Simulation summary

When Ga₃InAl₄N₈ (space group P4̄) is calculated with DFT (PBE), the alloy formation enthalpy from the P4̄ parent compounds In₅Ga₃N₈ and Al₅Ga₃N₈ is 15.95 meV per atom.